First-principles data

rhombohedral Ti3Mo2Ru2 in R-3m, No. 166, (01-15) facet; r2SCAN; surface energy: 3.02 J/m2
monoclinic Cs3La8Ge7Se9 in Cm, No. 8; r2SCAN; formation energy: -1.50 eV/atom
hexagonal CaGd3LuSi3O13 in P63, No. 173; r2SCAN; formation energy: -3.53 eV/atom
γ-brass Co2Zn11, (310) facet; r2SCAN; surface energy: 1.42 J/m2
Hf4N5 in C2/m; r2SCAN; formation energy: -1.90 eV/atom
orthorhombic TcSi2CN3 in Pnma, No. 62; r2SCAN; calculated band gap: 1.04 eV
LaNiSnH2 in P63/mmc, (10-13) surface, no spin; r2SCAN; surface energy: 1.23 J/m2
Co2Pt6B in Fm-3m, (311) surface; r2SCAN; surface energy: 1.74 J/m2